Au₄Mn₂Ni₃ (space group C2/m, #12) by GGA-PBEsol -> heat of formation 0.01 eV atom⁻¹
HfMoSeTe3 (space group P-6m2) by PET-OMAD-S (machine-learned potential) (remark: doubtful: it includes the strain energy of another functional's geometry) -> heat of formation -0.58 eV atom⁻¹
FeMnNiPt (space group P4mm, #99) by GGA-PBEsol (remark: not the ground state) -> heat of formation 0.00 eV atom⁻¹
NpOs₂Si₂ (space group I4/mmm, #139) by r²SCAN -> heat of formation -0.68 eV atom⁻¹